Computed values

- Ba$_{7}$Ru$_{8}$O$_{32}$ (P$\bar{4}$, tetragonal): r2SCAN (remark: with most of the surface rearranged) equilibrium morphology flatness 1.23, Wulff-shape surface energy Σγ_hkl A$_{hkl}$/ΣA_hkl 0.38 J/m^2, formation energy of a 5 nm nanoparticle -1.627 eV atom⁻¹, sphericity Ψ of the equilibrium particle shape 0.92